Computed values

AM05 gives hexagonal Mn3Sn [P63/mmc] a net magnetization of 2.45 Bohr magnetons per atom.
r2SCANh gives CoB4O7 [Cmcm] (spins ferromagnetic) a net magnetization of 0.25 Bohr magnetons per atom.
DFT-PBEsol gives Heusler-type Mn3Si (uniaxial [111] strain of -0.5%) (remark: doubtful) a net magnetization of 0.27 Bohr magnetons per atom.
DFT-HSE06 predicts that FeMn2Ge3 [Cmmm] has a net magnetization of 1.63 Bohr magnetons per atom.
optB88-vdW+SOC gives VZrS3Se [Pm] a net magnetization of 0.17 Bohr magnetons per atom.
DFT-PBEsol gives Co2Ni3Al3 [Amm2] (at 7.5 GPa) a net magnetization of 0.12 Bohr magnetons per atom.
DFT-r2SCAN gives Ag3CoSc4 [P4/mmm] (uniaxial [001] strain of +1.2%) a net magnetization of 0.07 Bohr magnetons per atom.
DFT (LDA) predicts that MnS2 [Fmm2] has a net magnetization of 0.41 Bohr magnetons per atom.